| Formula | Space group | Case | Functional | Remark | Result |
|---|---|---|---|---|---|
| fragmentation of adsorbed CHCHCHCHCH into CHCHCH and C2H2 adspecies on Si-terminated CoSi2(111) | - | - | RPBE//rev-vdW-DF2 | not checked against measurements | reaction energy relative to isolated adsorbed species, without coadsorbate interactions -0.15 eV |
| Ru(CO)⁻ + H dissociation channel of electron attachment to an isolated RuH(CO) molecule | - | - | r2SCAN-D4//ωB97X-D3(BJ) | not checked against measurements | minimum energy thermochemically required for the reaction at 0 K 1.64 eV |
| aqueous conversion of [Co(C3H4N2)2(H2O)4]²⁺ (octahedral, quartet, ligand bound by 2 ring N, protonated at ring N ×2) to [Co(C3H4N2)2(H2O)3]²⁺ (trigonal bipyramidal, quartet, ligand bound by 2 ring N, protonated at ring N ×2) | - | balanced by liquid water; ligand, in any protonation state: imidazole | LC-ωPBE-D3(BJ)/SMD//B3LYP-D4 with no outer waters | not checked against measurements | standard Gibbs free energy change at 25 °C 11.0 kJ mol⁻¹ |
| amorphous mixed oxide of indium, gallium and zinc in the atomic proportions 1:1:4 | - | Zn atom (bonded to 4 O; 2.73 Å from the defect) at interstitial H (charge +1; as a hydroxyl; nearest metals Zn at 2.5 Å, Zn at 2.5 Å, Zn at 2.6 Å, Zn at 2.7 Å and Ga at 3.2 Å) | DFT-r2SCAN | such values missed their lab check; a learned potential made the glass | QCC C_Q for Zn-67 -20.8 MHz; quadrupolar asymmetry 0.62 |
| hexagonal NbSi2 (niobium disilicide) | P6222, No. 180 | 0.2 at% Nb above stoichiometry | PBEsol + dilute-defect thermodynamics | the same calculation in r2SCAN missed its lab check on diffusion in compounds | effective activation energy of Si vacancy diffusion along the c axis at 300 °C (formation + migration) 2.23 eV; total effective activation energy Q_c for diffusion parallel to the c axis by the Nb antisite/vacancy defect pair at 300 °C, sum of formation and migration terms 1.61 eV; Q_eff (Nb interstitial, ∥ c, 300 °C), formation plus migration 4.60 eV; Q_eff (Si interstitial, ∥ c, 300 °C), formation plus migration 4.98 eV |
| orthorhombic NiSi (nickel monosilicide) | Pnma, No. 62 | free-standing wire, 1.28 nm across and running along [010],, Ni18Si18 per period, 36 atoms in total | RPBE on rescaled r2SCAN geometries | - | Fermi-level DOS per atom 0.479 states/(eV atom) |
| zirconium atom replacing molybdenum in a free-standing 2H-MoSe2 monolayer | - | - | rev-vdW-DF2 | not checked against measurements | neutral defect formation energy referenced to hcp Zr and bcc Mo -0.49 eV |
| pristine (0001) facet of β-phase Si3N4 | - | O atom (bonded to O, and to N of the surface) of intact adsorbed O2, adsorbed at an areal density of 0.67/nm² | r2SCAN on r2SCAN+rVV10 geometries | the surface is metastable, as it has a lower form; at best metastable, as a reacted form is lower | net Bader charge of the oxygen atom in the ground state -0.18 e |
| Al(Me-amd)I2(ads) → AlI2(ads) + Me-amd(ads) on IrAl(110) (Al/Ir-terminated) | - | Me-amd: N,N'-dimethylacetamidinate | r2SCAN+rVV10//rev-vdW-DF2 | the same calculation in rev-vdW-DF2 missed its lab check | transition-state energy referenced to the vapour-phase reactant -2.57 eV |
| a-InGaZnO4 at a low density of 5.53 g/cm³ | - | O atom (bonded to 1 In, 1 Ga and 2 Zn; 2.97 Å from the defect) at an O vacancy (charge 0; the missing O was bonded to 3 In and 1 Zn; nearest metals In at 1.7 Å, Zn at 2.0 Å, In at 2.5 Å, In at 2.9 Å and In at 2.9 Å) | HSE06 on r2SCAN geometries | such values missed their lab check; a learned potential made the glass | ¹⁷O C_Q -3.52 MHz |
| hexagonal SnNb3S6 | P6322, No. 182 | at the r2SCAN equilibrium geometry | LAK + Boltzmann transport with a constant mean free path | the same calculation in r2SCAN missed its lab check; so anisotropic that a polycrystal's value can lie far from the mean | apparent charge-carrier density from the modulus of the mean Hall constant at 295 K 0.572 ×10²² cm⁻³; μ_Hall/ℓ (T = 295 K, MFP ℓ in nm) 2.92 cm² V⁻¹ s⁻¹ |
| gas-phase reaction Ir(MeCp)(chd) → Ir(MeCp) + chd | - | chd: 1,3-cyclohexadiene | PBE0-D3(BJ) | - | shortest Ir-C bond length to the leaving ligand in the reactant 2.104 Å; r_max(Ir–C), leaving ligand, reactant 2.121 Å; cumulative Wiberg-Mayer bond order of the leaving ligand to the remaining fragment 1.98; Q_Bader(L), L = leaving ligand, reactant geometry -0.31 e; unrelaxed electronic dissociation energy 706 kJ mol⁻¹ |
| bare W(110) | - | C atom (in CO; bonded to O, and to 4 W of the surface) of reacted tricarbonyl(1,3-cyclohexadiene)ruthenium (split into C8H8O2Ru (on W) and CO (on W)), coverage 0.88 per nm² | r2SCAN ΔSCF on r2SCAN+rVV10 geometries | its lab check passed, but had no case like this; other products may be lower | C 1s XPS peak position on a Fermi-referenced binding-energy scale calibrated with one measured line 284.75 eV |
| isolated slab with 8 metal-atom layers built from bulk ferroelectric Pca21 HfO2 in the (011) orientation | - | P ∥ c, 1 × (O → 2 Cl) per face, 37 Å² cell | r2SCAN+rVV10 | not checked against measurements; it may have no barrier to the lower form; only metastable | average bond length d_avg in cation layer 1 counted from the face on the positive side of the polarization 2.144 Å; average bond length d_avg in cation layer 2 counted from the face on the positive side of the polarization 2.146 Å; average bond length d_avg in cation layer 3 counted from the face on the positive side of the polarization 2.115 Å; average bond length d_avg in cation layer 4 counted from the face on the positive side of the polarization 2.115 Å; average bond length d_avg in cation layer 5 counted from the face on the positive side of the polarization 2.113 Å; average bond length d_avg in cation layer 6 counted from the face on the positive side of the polarization 2.113 Å |
| Ni at the Σ5 (310)[001] symmetric tilt grain boundary in bcc Mo | - | substituting for Mo, 1.27 solute atoms per nm² | DFT-r2SCAN | - | minimum Ni-Mo distance 2.50 Å; Ni solute Bader net charge -0.59 e; additional expansion perpendicular to the boundary plane vs. the clean boundary -0.05 Å |
| dissociative (e,2e) reaction of gas-phase SnOBr2 leading to atomic Br and rearranged SnOBr⁺ | - | - | CCSD(T)//ωB97X-D3(BJ) | not checked against measurements | minimum energy thermochemically required for the reaction at 0 K 10.66 eV |
| amorphous SiO2 slab bearing 4.1 OH per square nanometer of surface | - | gain peak (mostly the symmetric C-H stretch of CH3 bonded to N) in the infrared difference spectrum (after less before, reacting groups only, field normal to the surface, 20 cm-1 line width) of the step O-H* + SiMe2(NMe2)2 → O-SiMe(NMe2)2* + CH4, slab model with a cell area of 1.5 nm² | r2SCAN+rVV10 | such values missed their lab check in r2SCAN+rVV10; one small patch, and a learned potential made the glass; the product may have lower forms | harmonic vibrational frequency 2976 cm^-1 |
| hydroxyl-covered (0001) face of alpha-Al2O3 bearing 15.3 bridged OH groups per square nanometre | - | C atom (in C3H8AlO2; bonded to H, O and 2 C) of the adsorbed product of the step O-AlMe(OiPr)* + H2O → O-Al(OH)(OiPr)* + CH4 (earlier: AlMe2(OiPr) monomer binds at O-H and loses Me as CH4), adsorbed at an areal density of 0.73/nm² | r2SCAN ΔSCF on r2SCAN+rVV10 geometries | not checked against measurements; the product may have lower forms | chemical shift of the C 1s binding energy against C with H, O and 2 C neighbours in a free dimethylaluminium isopropoxide (DMAI) molecule -1.38 eV; initial-state part of the C 1s shift (relative to C bonded to H, O and 2 C in gaseous AlMe2(OiPr)) -0.63 eV; final-state (screening) part of the C 1s shift (relative to C bonded to H, O and 2 C in gaseous AlMe2(OiPr)) -0.75 eV |
| bare C54 TiSi2(001) surface | - | reaction HfCl4 → HfCl4* (between the inhibitors) at a full inhibitor layer of (dimethylamino)trimethylsilane (bound by SiMe3(NMe2) → SiC3H9* + C2H6N*; 1.3 per nm²), 1.57 nm² supercell, gas pressure 10 Pa | transition-state theory on optB88-vdW//r2SCAN+rVV10 | not checked against measurements; from a constrained structure, not a true saddle; the inhibitors move aside, over an unknown barrier; the slab has a lower form; the top may be a constrained point on the way into the layer; with estimated vibrations | lg(r_net / s⁻¹) per site, competing pathways excluded, T = 150 °C 4.1; lg(r_net / s⁻¹) per site, competing pathways excluded, T = 250 °C 4.0; lg(r_net / s⁻¹) per site, competing pathways excluded, T = 350 °C 2.7 |
| an isolated pair of neutral Br and Tc atoms | - | lowest electronic state found, relative to the separate atoms | scalar-relativistic Hartree-Fock | not checked against measurements | V(r = 0.3 Å) 9389.8 eV; V(r = 0.35 Å) 6259.0 eV; V(r = 0.4 Å) 4384.7 eV; V(r = 0.45 Å) 3191.2 eV; V(r = 0.5 Å) 2276.2 eV; V(r = 0.6 Å) 1224.8 eV |
| the gas-phase dissociative ionization e⁻ + SiMe3(vinyl) → SiMe2(vinyl)⁺ + CH3 + 2 e⁻ | - | - | PBE0-D3(BJ)//ωB97X-D3(BJ) | not checked against measurements | minimum energy thermochemically required for the reaction at 0 K 9.88 eV |
| a-In-Zn-O (cation ratio In:Zn = 2:1) | - | Zn atom (bonded to 4 O; 3.77 Å from the defect) at interstitial H (charge -1; as H on metal; nearest metals Zn at 1.6 Å, Zn at 1.7 Å, In at 3.0 Å, Zn at 3.3 Å and In at 3.4 Å) | LAK on r2SCAN geometries | such values missed their lab check; a learned potential made the glass; usually not the lowest form at this charge | QCC C_Q for Zn-67 18.7 MHz |
| tetragonal TiAlN2 | I41/amd, No. 141 | vacancy-assisted Zn migration, ordered alloy, substitutional on the N site, paired with a N vacancy | RPBE on r2SCAN geometries | the same calculation in r2SCAN missed its lab check; diffusion in real samples may be far faster | equilibrium-vacancy diffusion activation energy with the chemical potential set by N2 5.33 eV |
| insertion reaction TaCl5 + SiH2 → Ta(SiH2Cl)Cl4 in the gas phase | - | - | PW6B95-D3(BJ)//ωB97X-D3(BJ) | the same calculation in ωB97M-V missed its lab check on transition metals' reaction enthalpies; the bond is only partly broken in the product | reaction enthalpy ΔH_r (298 K) -209.9 kJ mol⁻¹ |